Simulation summary

AlMe3 adsorbed on bare anatase TiO2(101), not dissociated, surface concentration 0.86E14 cm-2 by r2SCAN+rVV10 => shortest C-Ti bond length between adsorbate and surface 2.37 Å, shortest Al-O bond length between adsorbate and surface 1.82 Å, largest change in Al–C bond distance upon adsorption 0.159 Å
CO adsorbed on bare Ti(0001), coverage 0.84 per nm², intact by RPBE (remark: the slab's magnetism is unchecked) => shortest C-Ti bond length between adsorbate and surface 1.97 Å
CH3CH2CH3/C54-TiSi2(131) (Si/Ti-terminated, axis convention a < b < c) by rev-vdW-DF2 => minimum adsorbate–surface C–Ti distance 2.58 Å, minimum adsorbate–surface H–Ti distance 2.14 Å, r(C–C) within the adsorbate 1.53 Å
Si-terminated TiSi(210) (lattice constants b < c < a) with adsorbed CH2NH by rev-vdW-DF2 => minimum adsorbate–surface C–Ti distance 2.28 Å, minimum adsorbate–surface H–Ti distance 2.12 Å, minimum adsorbate–surface N–Si distance 1.86 Å, minimum adsorbate–surface N–Ti distance 2.12 Å, maximum C–H bond distance in the adsorbate 1.13 Å, d_C–N of the adsorbed species 1.43 Å